Compound, Symmetry, Case, Theory, Calculated VBM–CBM gap [eV]
AgSc2AsSe2, I-4m2, uniaxially strained by +3% along [100], HSE06 hybrid DFT, 1.92
Hf3GeC, Cmcm, fixed Hf3SiC cell, DFT (PBEsol), 0.00
intermetallic NbCr7, I4/mmm, -, r²SCAN-L, 0.00
intermetallic Ru2PtPd, P4/mmm, -, DFT (PBEsol), 0.00
TlNbO4 (thallium niobium oxide), Pnc2, fixed InNbO4 cell, WC, 2.34
Zr3Hf2AlC2 (zirconium hafnium aluminum carbide), P3m1, fixed Zr3Ta2AlC2 cell, HSE03+SOC, 0.00
Lu2CrO6 (lutetium chromium oxide), I-42m, "[110], [001] shear strain component = +4.5%", DSH, 4.82
CN2OS2, P212121, under 1 GPa pressure, DFT-LDA, 2.12
MgSnPSb, I212121, -, HSE06 hybrid DFT, 1.06
K2CaH3F, Immm, "(001)-plane biaxial strain: +1%, cell clamped out of plane", DD-r²SCANH, 6.40
Ga4InAl2N7, R3m, -, LMBJ, 2.88
LaCu3Si, P4mm, -, vdW-DF3-opt1, 0.00
La2PdZnAs2O2, P-4m2, +0.8% uniaxial strain along [100], r2SCAN meta-GGA, 0.00
intermetallic Ta7Pt, I4/mmm, uniaxially strained by -1% along [100], DFT (PBEsol), 0.00
Ga5N2P2As, Imm2, -, HSE06 hybrid DFT, 1.33
LiNbPtZn, F-43m, -, PBEsol+DMFT, 0.37
K2ZnGeCl6, R3, "(10-10)-plane biaxial strain: +3%, cell clamped out of plane", B3LYP, 5.19
intermetallic CaPdAg4, F-43m, +1% isotropic strain within the (111) plane, HSE06 hybrid DFT, 0.00
Si3C2, Cm, -1.6% isotropic strain within the (001) plane, DFT (PBEsol), 0.00
ZnN6, P21/c, -0.75% uniaxial strain along [010], DD-r²SCANH, 6.62
IrAsTe, P213, -, DFT (PBEsol), 0.72
ordered HfTeSe0.5S3.5, P1, -, HSE06+D3(BJ), 1.33
Bi3AsSe3Te3, R3m, -, BEEF-vdW, 0.56
Ti5C2N3, P-6m2, -, HISS, 0.00
ordered In0.6Al0.4As0.8Sb0.2, Imm2, -, r2SCAN meta-GGA, 0.63
RbC (rubidium carbide), Immm, -, HSE06 hybrid DFT, 4.40
intermetallic LaRhAl5, P4/mmm, -, r²SCAN+SOC, 0.00
MoTiSe2Te2, P2/m, -, r²SCAN+rVV10, 0.00
MgCdZnS3 (magnesium cadmium zinc sulfide), P3m1, "(0001)-plane biaxial strain: -3.6%, cell clamped out of plane", HSE06 hybrid DFT, 2.84
intermetallic LiZrPdIn, F-43m, -, PBE0, 1.44
AgC2N3, Pnma, uniaxially strained by -3% along [001], GW (G0W0 from PBE), 5.55
Ba3Sc4O9 (barium scandium oxide), R-3, -, DFT (PBEsol), 3.46